Within HSE06@PBE, In₂BN₃ (space group No. 186) is found to have a theoretical direct band gap of 1.384 eV.